First-principles data

We ran mTASK on Al₄Si₄TeSe₃ (Pm, monoclinic) and found that its calculated VBM–CBM gap is 2.2 eV.